DFT results

compound	symmetry	system	functional	remark	result
rhombohedral ordered Sc0.5In0.5N	R-3m	(0001) in-plane biaxial strain of +1.5%, no out-of-plane cell relaxation	WC	-	computed smallest direct gap 2.275 eV
monoclinic CuC5N3H4S	P21	at p = 6 GPa	r2SCAN+D3(BJ)	-	lattice constant a 3.411 Å; lattice constant b 10.15 Å; lattice constant c 7.740 Å; density 2.567 g/cm³; mean distance to the nearest neighbour 1.222 Å; shortest distance from S to its first shell of neighbours 1.621 Å
Zn4WO7	F-43m	-	PET-MAD-S 1.6 (machine-learned potential)	-	shear modulus (Hill average) 35.63 GPa; Young's modulus (Hill average) 99.24 GPa; elastic constant C11 177.8 GPa; elastic constant C12 142.1 GPa; elastic constant C44 56.44 GPa; Poisson's ratio (Hill average) 0.393
hexagonal LaGe2	P6/mmm	-	PBE	-	density of states within about 0.2 eV of the Fermi level 0.710 states/eV per atom; mean Fermi velocity 5.231 10⁵ m/s
monoclinic Ge2In2STe4	Cm	-	r2SCAN	doubtful: the gap is so narrow that the bands may be crossed or inverted	computed band gap 0.12 eV
ScAlN2	P-6m2	-	PET-MAD-S 1.6+D3(BJ) (machine-learned potential)	-	volume 11.6 Å³ per atom
MnRuO3	R3c	+1% biaxial strain in the (0001) plane	CHGNet 0.3.0 (machine-learned potential)	-	energy relative to the unstrained cell 0.499 meV/atom; mean in-plane stress, positive in tension 0.808 GPa
tetragonal Zr2CTe2	I4/mmm	-	rev-vdW-DF2	-	density 5.725 g/cm³; mean distance to the nearest neighbour 2.547 Å; lattice constant a 4.490 Å; lattice constant c 12.94 Å; mean distance from the Zr site to its 2 nearest neighbours 2.245 Å